Simulation summary

cubic Fe3O4 by PBEsol => lattice constant a 8.258 Å [measured: a = 8.397 Å (magnetite (spinel))]